Computed values

According to r2SCAN+rVV10 with HSE06 band edges, the RuAl (110) (Pm-3m)/As2Te3 (001) (C2/m) contact (remark: this method failed a lab check: a barrier's change between two metals on one substrate) has an n-type SBH of -0.0268 eV and a p-type SBH of 0.692 eV.

At the r2SCAN+rVV10 with HSE06 band edges level, Fm-3m Ir(100) on I4/mmm Ba2ZrO4(001) (remark: this method failed a lab check: a barrier's change between two metals on one substrate) shows an n-type SBH of 1.98 eV and a p-type SBH of 2.63 eV.

According to r2SCAN+rVV10 with HSE06 band edges, the Nb (111) (Im-3m)/Ga4GeO8 (20-1) (C2/m) contact (remark: this method failed a lab check: a barrier's change between two metals on one substrate) has an n-type SBH of 0.184 eV and a p-type SBH of 4.06 eV.

According to r2SCAN+rVV10 with HSE06 band edges, the Cu (111) (Fm-3m)/Ag2ZnSiS4 (010) (Pc) contact (remark: this method failed a lab check: a barrier's change between two metals on one substrate) has an n-type SBH of 1.25 eV and a p-type SBH of 1.73 eV.

According to r2SCAN+rVV10 with HSE06 band edges, the Tc (10-11) (P6_3/mmc)/HfO2 (010) (Pbca) contact (remark: this method failed a lab check: a barrier's change between two metals on one substrate) has an n-type SBH of 1.49 eV and a p-type SBH of 4.52 eV.

At the r2SCAN+rVV10 with HSE06 band edges level, the Au (100) (Fm-3m)/LaYO3 (100) (Pnma) contact (remark: this method failed a lab check: a barrier's change between two metals on one substrate) shows an n-type SBH of 3.62 eV and a p-type SBH of 2.73 eV.

According to r2SCAN+rVV10 with HSE06 band edges, C2/m Hf2Te(001) on I4/mmm Sr3Ti2O7(001) (remark: this method failed a lab check: a barrier's change between two metals on one substrate) has an n-type SBH of -0.0335 eV and a p-type SBH of 3.49 eV.

At the r2SCAN+rVV10 with HSE06 band edges level, the VRh3 (110) (Pm-3m)/La2O3 (0001) (P-3m1) contact (remark: this method failed a lab check: a barrier's change between two metals on one substrate) shows an n-type SBH of 1.90 eV and a p-type SBH of 3.37 eV.

According to r2SCAN+rVV10 with HSE06 band edges, the Pt (100) (Fm-3m)/CaGa4O7 (110) (C2/c) contact, fit 2 (remark: this method failed a lab check: a barrier's change between two metals on one substrate) has an n-type SBH of 1.73 eV and a p-type SBH of 2.76 eV.

According to r2SCAN with HSE06 band edges, TiSi on top of InGaP2 (001) (remark: this method failed a lab check: a barrier's change between two contacts on one III–V crystal; this method failed a lab check: a barrier's change between two nitrides or other such compounds on Si or Ge) has an n-type SBH of 0.825 eV and a p-type SBH of 0.909 eV.

At the r2SCAN with HSE06 band edges level, Nb on ZnSe(110) (remark: this method failed a lab check: a barrier's change between two contacts on one III–V crystal; this method failed a lab check: a barrier's change between two nitrides or other such compounds on Si or Ge) shows an n-type SBH of 0.697 eV and a p-type SBH of 1.59 eV.

At the r2SCAN+rVV10 with HSE06 band edges level, the NbAs2 (001) (C2/m)/MoS2 (0001) (R3m) contact (remark: this method failed a lab check: a barrier's change between two metals on one substrate) shows an n-type SBH of 0.474 eV and a p-type SBH of 0.936 eV.